First-principles data

crystal	system	theory	remark	quadrupole coupling C_Q of ⁶⁷Zn [MHz]
reduced-density amorphous InGaZnO$_4$ (ρ = 5.53 g cm⁻³)	Zn atom (bonded to 4 O; 3.04 Å from the defect) at interstitial H (charge -1; as a hydroxyl; nearest metals Ga at 2.4 Å, In at 2.6 Å, In at 2.8 Å, Ga at 2.8 Å and In at 2.8 Å)	LAK on r2SCAN geometries	such values missed their lab check; a learned potential made the glass; the structure isn't a minimum in HSE06; metals trap two of the electrons, and in HSE06 such forms are almost never as stable as charge +1; includes a lasting rearrangement of the glass	-22.0